Computed values

WC predicts that Li3GaN2 (space group Ia-3) (-3% biaxial strain in the (110) plane) has a direction-averaged hole mass m_h (harmonic mean) of 0.707 m_e.
PBEsol gives ZnSc4As4S (space group R3m, #160) (-1% uniaxial strain along [11-20]) a direction-averaged hole mass m_h (harmonic mean) of 1.840 m_e, a strain energy of 0.260 meV atom⁻¹ and a σ (uniaxial, tension positive) of -0.302 GPa.
LDA gives fcc argon (space group Fm-3m, #225) (at 1.5 GPa) (remark: doubtful) a direction-averaged hole mass m_h (harmonic mean) of 1.504 m_e.
r²SCAN gives AsOF (space group Cc, #9) (+1% biaxial strain in the (100) plane) a direction-averaged hole mass m_h (harmonic mean) of 1.701 m_e.